DFT results

crystal & space group & case & method & remark & result \\
\hline
Br4 Ca1 Mn1 & C2/m, #12 & - & r2SCAN+U+rVV10 & - & hole effective mass along the b axis 1.3 m_0; valence-band hole effective mass at an angle of 29° to the reciprocal axis a* 5.6 m_0 \\
Co2 Sn1 U2 & P4/mbm, #127 & - & r2SCAN & - & 6d orbital population per U atom (occupied states) 3.1; centre of gravity of the occupied U 6d states with respect to the Fermi energy -2.79 eV; 5f orbital population per U atom (occupied states) 2.9; centre of gravity of the occupied U 5f states with respect to the Fermi energy -0.98 eV; 3d orbital population per Co atom (occupied states) 7.8; centre of gravity of the occupied Co 3d states with respect to the Fermi energy -2.21 eV \\
Ca2MnAsO6 & P21/m & - & HSE06 & - & maximum absolute local magnetic moment on Mn (atomic-sphere integration) 3.25 μB \\
Ca2AlCrO5 & Ima2 & - & r2SCAN+U & - & electron effective mass me* along the a direction 0.51 m_0; electron effective mass me* along the c direction 1.4 m_0; electron effective mass along the b axis 1.5 m_0 \\
Mo1 Rh6 Sc1 & P4/mmm, #123 & - & r2SCAN & - & calculated bandgap 0.00 eV \\
kermesite (Sb₂OS₂) & P1̄, #2 & - & r2SCAN & - & r2SCAN Eg w/o SOC 1.52 eV \\
Ni2 Sb3 Te1 & Pm, #6 & antimony-121 Mössbauer spectra & r2SCAN & - & site-averaged isomer shift δIS (rel. to InSb) -1.30 mm/s \\
Cu1 Ni1 & Pmma, #51 & - & r2SCAN & - & formation energy per atom 0.08 eV per atom \\
At1 Ba1 F1 & P4/nmm, #129 & - & r2SCAN+rVV10 & - & in-plane (ab) hole effective mass 1.1 m_0; hole eff. mass (c direction) 28 m_0 \\
Dy1 F6 K2 Na1 & I4/m, #87 & - & r2SCAN & - & me* in the ab plane 0.55 m_0; electron effective mass me* along the c direction 0.59 m_0 \\
Co1 Nb1 & Cmcm, #63 & - & r2SCAN & - & Nb 4d PDOS at EF (states/eV/Nb atom) 0.46; Co 3d PDOS at EF (states/eV/Co atom) 0.28 \\
Ca2 In1 O6 Ta1 & C2/m, #12 & - & r2SCAN & - & modulus of elasticity in shear 78.8 GPa; Young's modulus E 204 GPa; negative ratio of transverse to axial strain 0.30; mass density 6.19 g/cc; bulk modulus under hydrostatic loading 166 GPa; elastic anisotropy (universal index) 0.16 \\
Sn4TeSeS2 & P2/m & - & r2SCAN+rVV10 & metallic, and in good metals electrons carry most of the heat & bulk/shear modulus ratio 1.77; longitudinal acoustic velocity 4.07 km/s; shear-wave speed cs 2.31 km/s; mean sound speed 2.57 km/s; Debye temperature 256 K; theoretical minimum κL 0.54 W/mK \\
HoRh3B & Pm-3m & - & r2SCAN & - & CIELAB lightness L* 78; CIE 1976 a* coordinate 3; color parameter b* -7; CIELAB chroma C* 8 \\
Cl2 In1 K1 & P4/mmm, #123 & - & r2SCAN+rVV10 shifted to the HSE06 gap & - & calculated offset of the absorption onset above the band gap 0.03 eV; optical absorption edge at 10 μm⁻¹ (direct transitions only) 3.11 eV; coefficient of direct absorption for 589 nm light 0.00 per μm; ideal solar cell efficiency for a 0.5 μm thick absorber with direct absorption only 17.0 % \\
Cu1 La2 Pt3 Si4 & P4̄m2, #115 & - & r2SCAN & - & D(EF) with spin-orbit interaction 0.41 per eV per atom; cohesive energy Ec including the spin-orbit interaction 5.62 eV per atom \\